First-principles data

crystal & space group & case & functional & remark & result \\
\hline
wurtzite AlN & P63mc & Fe on Al's site, charge +1, spin 2, about C3v symmetry, nucleus: N with 3 Al at 1.90 to 1.94 Å and 1 Fe at 1.91 Å, 1.91 Å from the atom with the most spin, mean of 3 alike & DD-PBE0 on HSE06 geometries & - & ¹⁴N isotropic hyperfine coupling constant 4.48 MHz; nitrogen-14 anisotropic hyperfine parameter (A∥ − a)/2 1.29 MHz; C$_{Q}$(¹⁴N) 0.98 MHz; local spin population from Voronoi analysis 0.143 electrons \\
wurtzite GaN & - & defect pair of arsenic replacing nitrogen and interstitial hydrogen (As$_{N}$–H$_{i}$), charge 0, spin 1/2, about Cs symmetry, nucleus: N with 4 Ga at 1.94 to 1.95 Å, 4.82 Å from the atom with the most spin, mean of 2 alike & r2SCAN on HSE06 geometries & this charge is never the stable one; in a test radical the isotropic part was over 25% off the all-electron value & ¹⁴N isotropic hyperfine coupling constant 4.41 MHz; nitrogen-14 anisotropic hyperfine parameter (A∥ − a)/2 0.21 MHz \\
beta-Si3N4 & P63/m & interstitial Rh, charge -2, spin 1/2, about C3h symmetry, nucleus: N with 3 Si at 1.73 to 1.74 Å, 6.0 Å from the atom with the most spin, mean of 6 alike & DD-PBE0 on HSE06 geometries & this charge is never the stable one & ¹⁴N isotropic hyperfine coupling constant 1.48 MHz; nitrogen-14 anisotropic hyperfine parameter (A∥ − a)/2 0.08 MHz; C$_{Q}$(¹⁴N) -2.41 MHz; local spin population from Voronoi analysis 0.003 electrons \\